Simulation summary

DFT-r2SCAN run on Y2CrN (space group R-3m), -1.5% biaxial strain in the (0001) plane finished: V/N = 20.0 Å³/atom
DFT-PBEsol run on VRh (space group Cmmm), +4.5% biaxial strain in the (100) plane, other dimensions held finished: computed band-gap energy = 0.00 eV
DFT-r2SCAN run on VNb4 (space group R-3m), on the lattice of VMo4 finished: N(E) within ~0.2 eV of E_F = 1.369 states/eV per atom, intraband plasma frequency ω_p (isotropic average) = 7.938 eV, ab-plane unscreened plasma frequency = 7.822 eV, c-axis unscreened plasma energy = 8.164 eV, product of resistivity and electron mean free path, averaged over directions = 4.472 10⁻¹⁶ Ω m², ab-plane ρ × λ = 4.555 10⁻¹⁶ Ω m²
DFT-r2SCAN run on Nb6Pt3CuNi2 (space group C2/m) finished: N(E) within ~0.4 eV of E_F = 0.658 states/eV per atom
PBEsol+D3(BJ) run on Ga3Al2N4Sb (space group R3m) finished: computed band-gap energy = 0.00 eV
MGGAC run on Cu2CoCrO4 (space group C2/m) (remark: doubtful: the run may have ended in a false, metastable or unconverged electronic or spin state) finished: total magnetic moment per atom = 0.25 Bohr magnetons per atom
r2SCAN+rVV10 run on SnBr2 (space group C2/m), +0.75% uniaxial strain along [100] finished: V/N = 31.3 Å³/atom
DFT (LDA) run on TaNb2WO6 (space group R3) finished: V/N = 10.9 Å³/atom
DFT-PBEsol run on TiGeO4 (space group I-4m2), -2.4% biaxial strain in the (001) plane finished: cell parameter a = 3.613 Å, c lattice constant = 9.976 Å, mass density = 4.706 g cm⁻³, average nearest-neighbour interatomic distance = 1.878 Å, minimum first-shell distance around Ti = 1.893 Å, maximum first-shell Ti–neighbour separation r_max = 2.036 Å
N12 run on Zr4N2TeSe (space group P-6m2) finished: formation energy per atom = -1.32 eV atom⁻¹
HISS run on HfAg2Zn (space group Fm-3m) finished: V/N = 17.5 Å³/atom
DFT-PBEsol run on Nb3Mo3AlSn (space group R3) finished: formation energy per atom = -0.20 eV atom⁻¹